| compound | case | method | remark | E_ads for reactive adsorption from the gas phase (negative if exothermic) [eV] |
|---|---|---|---|---|
| SiCl₄ adsorbed on OH-terminated amorphous Ta₂O₅ (4.7 OH nm⁻²) | coverage 0.79 per nm², reacted: split into SiCl3 (on O) and Cl (unbound), 1 Si-Cl bond opened | rev-vdW-DF2//r²SCAN+rVV10 | not checked against measurements; one small patch, and a learned potential made the glass; the surface is metastable, as it has a lower form; other products may be lower | -1.62 |
| acetylacetone (enol) adsorbed on Si(100)-(2×1), with one OH and one H on each dimer, and every OH on the same side of the row | coverage 0.85 per nm², reacted: 1 of its O on 1 Si, 1 of its C on 1 Si, inserted into a surface bond, and in the surface 1 Si-Si bond opened | rev-vdW-DF2//r²SCAN+rVV10 | not checked against measurements; other products may be lower | -1.06 |
| adsorbed HF on clean AlN(101̄0) | coverage 1.08 per nm², reacted: split into F (on Al) and H (on N), 1 F-H bond opened | rev-vdW-DF2//r²SCAN+rVV10 | not checked against measurements | -3.42 |
| MoCl5 adsorbed on hydroxylated α-Al2O3(0001), with 15.3 bridging OH per nm² | coverage 0.73 per nm², reacted: MoOHCl5 (with OH from the surface, unbound) | ωB97M-V//r²SCAN+rVV10 | not checked against measurements; other products may be lower | -1.23 |
| SiMe3(OMe) adsorbed on hydroxylated monoclinic HfO2(-111), with 2.3 terminal OH and 2.3 bridging OH per nm² | coverage 0.76 per nm², reacted: split into SiC3H9 (on O) and CH3O (on Hf), 1 Si-O bond opened | ωB97M-V//r²SCAN+rVV10 | not checked against measurements; other products may be lower | -1.53 |
| GeCl4 adsorbed on bare RuAl(110) | coverage 1.00 per nm², reacted: split into GeCl (on Ru) and 3 × Cl (on Al and Ru), 3 Ge-Cl bonds opened | r²SCAN+rVV10 | this method missed its lab check | -5.15 |
| HfCp(NMe2)3 adsorbed on β-Si3N4(0001) with 6.0 OH and 6.0 NH per nm² | coverage 0.67 per nm², reacted: HfC11H24N3 (with H from the surface, on O) | RPBE-D3//r²SCAN+rVV10 | not checked against measurements; the surface is metastable, as it has a lower form; other products may be lower | -1.22 |
| tBuCOOH adsorbed on Si0.5Ge0.5(100)-(2×1), with one H on each dimer atom | coverage 0.82 per nm², reacted: C5H11O2 (with H from the surface, on Si) | HSE06-D3//r²SCAN+rVV10 | not checked against measurements; one random arrangement of the alloy; other products may be lower | -1.29 |
| HexSH adsorbed on bare β-Mo2N(001) | coverage 0.69 per nm², reacted: split into C6H13S (on Mo) and H (on Mo), 1 S-H bond opened | r²SCAN+rVV10 | this method missed its lab check; the surface is metastable, as it has a lower form; other products may be lower | -3.38 |
| CF adsorbed on bare CoSi2(111), ending in a Si-Co-Si trilayer | coverage 0.91 per nm², reacted: split into C (on Si) and F (on Si), 1 C-F bond opened | rev-vdW-DF2 | not checked against measurements; other products may be lower | -5.69 |
| adsorption system of Cl₂ on hydroxylated ZrO₂(1̄11) (monoclinic phase), 4.5 bridging OH nm^-2 | coverage 0.75 per nm², reacted: split into Cl (on Zr) and OHCl (with OH from the surface, on Zr), 1 Cl-Cl bond opened | rev-vdW-DF2//r²SCAN+rVV10 | not checked against measurements; other products may be lower | -0.80 |
| SiHCl₃ adsorbed on bare θ-TaN(0001), ending in Ta | coverage 1.12 per nm², reacted: split into SiH (on Ta) and 3 × Cl (on Ta), 3 Si-Cl bonds opened | rev-vdW-DF2 | the same calculation in r2SCAN+rVV10 missed its lab check; the surface is metastable, as it has a lower form; other products may be lower | -6.78 |
| HF adsorbed on fluorinated bixbyite Y2O3(111), with 9.3 F per nm² | coverage 0.52 per nm², reacted: split into F (on Y) and H (on O), 1 F-H bond opened | rev-vdW-DF2//r²SCAN+rVV10 | not checked against measurements; one of several forms of this termination; other products may be lower | -1.41 |
| W(CO)₆ on Ir(111) with one fcc-hollow O per four surface Ir atoms in a (2×2) arrangement | coverage 0.98 per nm², reacted: split into WC4O4 (on Ir and O) and 2 × CO (on Ir), 2 W-C bonds opened | rev-vdW-DF2 | not checked against measurements; other products may be lower | -3.79 |
| atomic F adsorbed on Ge(111), with one H on each top Ge atom | coverage 0.80 per nm², reacted: HF (with H from the surface, unbound) | rev-vdW-DF2//r²SCAN+rVV10 | not checked against measurements; other products may be lower | -3.29 |
| BCl₃ adsorbed on non-crystalline SiO₂ after drying, with strained, exposed Si atoms and 1.4 free OH per square nanometre | coverage 0.69 per nm², reacted: split into BCl2 (on O) and Cl (on Si), 1 B-Cl bond opened | r²SCAN+rVV10 | this method missed its lab check; one small patch, and a learned potential made the glass; the surface is metastable, as it has a lower form; other products may be lower | -3.48 |
| GeH₄ on clean Co(0001) | coverage 1.19 per nm², reacted: split into GeH (on Co) and 3 × H (on Co), 3 Ge-H bonds opened | r²SCAN+rVV10 | this method missed its lab check | -3.04 |
| H2O adsorbed on bare GaN(10-10) | coverage 1.01 per nm², reacted: split into OH (on Ga) and H (on N), 1 O-H bond opened | r²SCAN+rVV10 | not checked against measurements | -2.49 |
| O2 adsorbed on Ru(0001), with a quarter layer of O in hcp hollows (2×2) | coverage 0.99 per nm², reacted: split into 2 × O (on Ru), 1 O-O bond opened | r²SCAN+rVV10 | not checked against measurements; other products may be lower | -4.91 |
| SiMe2(NMe2)2 adsorbed on bare W(110) | coverage 0.88 per nm², reacted: split into SiC5H15N2 (on W) and CH3 (on W), 1 Si-C bond opened | vdW-DF2 | the same calculation in r2SCAN+rVV10 missed its lab check; other products may be lower | -1.11 |
| (3-dimethylaminopropyl)dimethylindium adsorbed on bare Cu(111) | coverage 1.14 per nm², reacted: split into InC6H15N (on Cu) and CH3 (on Cu), 1 In-C and 1 In-N bonds opened | vdW-DF2 | the same calculation in r2SCAN+rVV10 missed its lab check; other products may be lower | -0.64 |
| SiHCl3 adsorbed on bare amorphous InGaZnO4 | coverage 0.86 per nm², reacted: split into SiHCl2 (on O and Zn) and Cl (on Ga), 1 Si-Cl bond opened | r²SCAN+rVV10 | not checked against measurements; one small patch, and a learned potential made the glass; other products may be lower | -3.10 |
| Pt(MeCp)Me3 adsorbed on bare C54-TiSi2(001) | coverage 0.64 per nm², reacted: split into PtC3H9 (on Si and Ti) and C6H7 (on Ti), 5 Pt-C bonds opened | optB88-vdW | not checked against measurements; the thin slab distorts; the surface is metastable, as it has a lower form; other products may be lower | -4.90 |
| F2 adsorbed on bare Mo(110) | coverage 0.89 per nm², reacted: split into 2 × F (on Mo), 1 F-F bond opened | r²SCAN+rVV10 | this method missed its lab check | -8.60 |
| O₃ adsorbate on a substrate-free MoS₂ monolayer | coverage 0.72 per nm², reacted: split into O (on S) and O2 (unbound), 1 O-O bond opened | rev-vdW-DF2//r²SCAN+rVV10 | not checked against measurements; other products may be lower | -1.97 |
| HCOOH precursor or reactant on an unpassivated β-Ga₂O₃(010) surface | coverage 0.73 per nm², reacted: split into CHO2 (on Ga) and H (on O), 1 O-H bond opened | rev-vdW-DF2//r²SCAN+rVV10 | the surface is metastable, as it has a lower form; other products may be lower | -2.87 |
| H₂S adsorbate on a clean wurtzite ZnO(101̄0) slab | coverage 0.75 per nm², reacted: split into SH (on Zn) and H (on O), 1 S-H bond opened | r²SCAN+rVV10 | not checked against measurements | -1.97 |
| COS on NH-covered TiN(111) (θ = 1 ML NH, next-layer N sites) | coverage 1.08 per nm², reacted: CHNSO (with NH from the surface, on Ti) | rev-vdW-DF2 | not checked against measurements; an idealized termination; other products may be lower | -0.44 |
| O₂ adsorbed on 4H-SiC(0001) with monolayer H termination of the top Si atoms | coverage 1.02 per nm², reacted: split into 2 × OH (with H from the surface, on Si), 1 O-O bond opened | ωB97M-V//r²SCAN+rVV10 | not checked against measurements; other products may be lower | -7.33 |
| adsorbed TMA on the clean RuO₂ (110) facet | coverage 0.85 per nm², reacted: split into AlCH3 (on O and Ru) and C2H6 (unbound), 2 Al-C bonds opened and 1 C-C bond formed | vdW-DF2 | the same calculation in r2SCAN+rVV10 missed its lab check; counts from the monomer, though the vapour can be largely dimers; other products may be lower | -3.95 |